Ga3BP4 (Amm2); PBEsol (remark: doubtful); mean electronic relative permittivity 11.02; mean lattice thermal conductivity at 300 K 33.18 W/(m K); mean lattice thermal conductivity at 300 K with a single isotope of each element 34.68 W/(m K); long-wavelength refractive index (mean over directions) 3.319
CoIrRuNb (Pmmm), (001) in-plane biaxial strain of +0.8%; HSE06 (remark: without LO-TO splitting); top optical phonon 225 cm-1
ZnCu2SiS2Se2 (Fmm2), under 2 GPa; r2SCAN; volume 19.0 Å³/atom
AuPt5 (P4/mmm), (001) in-plane biaxial strain of -1.2%; r2SCAN (remark: without LO-TO splitting); top optical phonon 180 cm-1
Al2CaTe2Se2 (Pnc2); HSE06; calculated smallest direct gap 2.880 eV
inverse spinel dicadmium stannate (Imma); HISS (remark: doubtful: it includes the strain energy of another functional's geometry); energy relative to the Pbam structure 4.720 meV/atom
Tl2PdBr6 (Fm-3m); SevenNet-l3i5 (machine-learned potential); energy of formation -0.65 eV/atom
Ba2SiS2Se2 (P2_1/m); BEEF-vdW; volume 29.9 Å³/atom
Zr2BiNaO6 (R3); r2SCAN+D3(BJ)-ATM (remark: without LO-TO splitting); top optical phonon 779 cm-1
GeSSe (I212121); TASK; mean electron mass 0.79 m_e
Tl3OI (Pm-3m); HISS+SOC; volume 29.6 Å³/atom
HgRb4Sb2 (R-3m); PET-OMAD-S+D3(BJ) (machine-learned potential); elastic constant C44 6.09 GPa; Poisson's ratio (Hill average) 0.288; longitudinal speed of sound in a polycrystal 2.415 km/s; transverse speed of sound in a polycrystal 1.319 km/s; elastic Debye temperature 123.8 K
TaSrP2O8 (C2/m), (001) in-plane biaxial strain of +1%; r2SCAN; volume 13.7 Å³/atom
SrCaNI (R-3m); HSE06; volume 24.8 Å³/atom
TiNbSi2 (Pmn2_1); r2SCAN; density 5.446 g/cm³; mean distance to the nearest neighbour 2.486 Å; lattice constant a 3.680 Å; lattice constant b 6.506 Å; lattice constant c 5.016 Å; mean distance from the Nb site to its 7 nearest neighbours 2.657 Å
SrCrO4 (I41/amd); r2SCAN; mean electron mass 1.47 m_e
HgAg2GeS2Te2 (C2); optPBE-vdW; energy of formation -0.16 eV/atom
In2NaCsO2 (Cm); r2SCAN+D3(BJ); hole mass (harmonic mean over directions) 2.380 m_e
Ba3Cu2O5 (Immm); r2SCAN; energy of formation -2.02 eV/atom
InCu (P6_3/mmc), +1.5% strain applied along the [1-100] axis; r2SCAN (remark: doubtful: the k-mesh, or the interpolation on it, may be too coarse; without LO-TO splitting); top optical phonon 239 cm-1
GeSn2 (P3m1); PBEsol; density of states within about 0.4 eV of the Fermi level 0.155 states/eV per atom
ordered CdS0.6Se0.4 (I-4m2), -1% strain applied along the [001] axis; SevenNet-l3i5 (machine-learned potential) (remark: without LO-TO splitting); top optical phonon 257 cm-1
AlSc2N3 (P-3m1), (0001) in-plane biaxial strain of -1.5%; evGW0@PBEsol; calculated band gap 1.58 eV
CaNa2GeCl6 (R3); HSE06; calculated band gap 5.06 eV
InZr2N (P6_3/mmc); PET-OMat-S (machine-learned potential); volume 17.7 Å³/atom
In3Tl2P3S3 (Pm); DD-RSH-CAM; calculated band gap 1.33 eV
MgZnSi (F-43m); r2SCAN; energy of formation 0.00 eV/atom
Hg4OTe3 (P3m1); r2SCAN+D3(BJ); density of states within about 0.2 eV of the Fermi level 0.122 states/eV per atom
Mo5S2Se6Te2 (P3m1), lattice parameters set to Hf5S2Se6Te2 values; HSE06; calculated band gap 0.00 eV
Cu2Zr3 (I4/mmm); mBEEF; density of states within about 0.2 eV of the Fermi level 0.754 states/eV per atom
VZrN (P3m1); MACE-MPA-0 (machine-learned potential) (remark: without LO-TO splitting); top optical phonon 337 cm-1
SiSn (P-6m2), -0.8% biaxial strain in the (0001) plane; B3PW91; calculated band gap 1.12 eV